Calculated properties

1. amorphous SiO2 with 4.1 OH per nm², reaction O-[C3H9Si]* + WF6 → O-WF5* + [C3H9Si]F at a full inhibitor layer of (dimethylamino)trimethylsilane (bound by SiMe3(NMe2) + H* → SiC3H9* + C2H7N; 2.8 per nm²), 1.45 nm² cell: r2SCAN+rVV10 (remark: one patch of a glass that a learned potential made; the slab has a lower form) Bader charge of the reacting O atom at the transition state -1.44 e, Bader charge of the reacting Si atom at the transition state 2.95 e, Bader charge of the reacting W atom at the transition state 3.45 e, Bader charge of the reacting F atom at the transition state -0.75 e
2. amorphous Al2O3 with 7.2 OH per nm², reaction O-[C3H9Si]* + Mo(NtBu)2(NMe2)2 → O-Mo(NtBu)2(NMe2)* + [C3H9Si]NMe2 (Mo(NtBu)2(NMe2)2 = bis(tert-butylimido)bis(dimethylamido)molybdenum) at a full inhibitor layer of (dimethylamino)trimethylsilane (bound by SiMe3(NMe2) + H* → SiC3H9* + C2H7N; 2.7 per nm²), less one molecule per cell,, 1.11 nm² cell: r2SCAN+rVV10 (remark: one patch of a glass that a learned potential made; the slab has a lower form) Bader charge of the reacting O atom at the transition state -1.49 e, Bader charge of the reacting Si atom at the transition state 2.97 e, Bader charge of the reacting Mo atom at the transition state 2.34 e, Bader charge of the reacting N atom at the transition state -1.39 e
3. hydroxylated monoclinic HfO2(-111), with 2.3 terminal OH and 2.3 bridging OH per nm², reaction O-H* + (O)2Hf(C5H5)(NMe2)* → (O)3Hf(C5H5)* + HNMe2 (later ligand exchange; following O-H* + HfCp(NMe2)3 → O-Hf(C5H5)(NMe2)2* + HNMe2 and then O-H* + O-Hf(C5H5)(NMe2)2* → (O)2Hf(C5H5)(NMe2)* + HNMe2; the grafted Hf is bonded to three O of the surface), 1.31 nm² cell: r2SCAN+rVV10 Bader charge of the reacting O atom at the transition state -1.29 e, Bader charge of the reacting H atom at the transition state 0.56 e, Bader charge of the reacting N atom at the transition state -1.21 e